DFT results

Formula	Case	Theory	Remark	Standard deviation of the defect formation energy across sites (q = -1) [eV]
interstitial F in amorphous InGaZnO4 of low density (5.53 g/cm³)	Fermi level at the conduction band minimum, against ½F2	DD-PBE0	a learned potential made the glass; not checked against measurements	0.31